Calculated properties

* SrIrZn₂ (R3̄m), (112̄0) facet, 6.4 Å film: GGA-PBEsol (remark: doubtful: the cell's symmetry or starting geometry may have kept it from a lower structure) γ_surf 1.21 J/m²
* Co₂PdNi₂ (I4/mmm), (110) facet, 7.2 Å film: GGA-PBEsol γ_surf 2.39 J/m²
* Mg₂Au₃Bi (P4/mmm), (101) facet, 12.7 Å film: r²SCAN γ_surf 0.89 J/m²
* Zr₂Ta₃Si₄ (P2₁/c), (010) facet, 6.8 Å film: r2SCAN+SOC (remark: doubtful: it includes the strain energy of another functional's geometry) γ_surf 2.67 J/m²
* Ca2PtP (Amm2), (010) surface, 4.3 Å film: SevenNet-l3i5 (machine-learned potential) γ_surf 0.65 J/m²
* NaMoO₃F (P2₁/m), (010) facet, 3.7 Å film: GGA-PBEsol γ_surf 0.27 J/m²
* RuSb (Pnma), (010) facet, 9.5 Å film: r²SCAN γ_surf 1.59 J/m²
* fluorite-type PtSn₂, (311) facet, 5.8 Å film: PET-OMAD-S (machine-learned potential) γ_surf 0.89 J/m²
* Ca₃RhCu (Pmmn), (001) facet, 6.5 Å film: r²SCAN γ_surf 0.58 J/m²
* YRh₂Ga₂ (P4/nmm), (100) facet, 8.4 Å film: r²SCAN γ_surf 1.48 J/m²
* La₈Ir₃ (R3̄), (0001) facet, 8.1 Å film: MACE-MPA-0 (machine-learned potential) γ_surf 0.58 J/m²
* Ga₂SSeTe (Cm), (010) facet, 9.7 Å film: MS1 (remark: doubtful: it includes the strain energy of another functional's geometry) γ_surf 0.25 J/m²
* Mn8Co (I4/mmm), (110) surface, 10.4 Å film: GGA-PBEsol (remark: doubtful) γ_surf 3.29 J/m²
* MgGa₂GeN₄ (I4̄2m), (100) facet, 6.9 Å film: GGA-PBEsol γ_surf 3.12 J/m²
* LaPtAlSi₂ (I4mm), (100) facet, 8.7 Å film: GGA-PBEsol γ_surf 1.18 J/m²
* TiRu₃Al₂ (Cmmm), (010) facet, 12.7 Å film: r²SCAN γ_surf 2.34 J/m²
* CsCuS (Cmcm), (100) facet, 5.3 Å film: r2SCAN+SOC (remark: doubtful: it includes the strain energy of another functional's geometry) γ_surf 0.21 J/m²
* MoGeSi (P4/mmm), (110) facet, 9.2 Å film: HSE (remark: doubtful: it includes the strain energy of another functional's geometry) γ_surf 2.24 J/m²
* InBiTe2 (R3m), (11-20) surface, 8.8 Å film: SevenNet-0 (machine-learned potential) γ_surf 0.18 J/m²
* SrAu5Zn (I-4m2), (100) surface, 3.6 Å film: HSE (remark: doubtful: it includes the strain energy of another functional's geometry) γ_surf 0.87 J/m²
* Ba3Ca (P-6m2), (11-20) surface, 4.2 Å film: WC (remark: doubtful: it includes the strain energy of another functional's geometry) γ_surf 0.42 J/m²
* ScSbSe (P4/nmm), (110) facet, 8.0 Å film: GGA-PBEsol γ_surf 0.58 J/m²
* K₂MnI₅ (I4mm), (100) facet, 8.3 Å film: GGA-PBEsol γ_surf 0.08 J/m²
* BaCuSF (P4/nmm), (100) surface, 8.1 Å film: HSE γ_surf 0.45 J/m²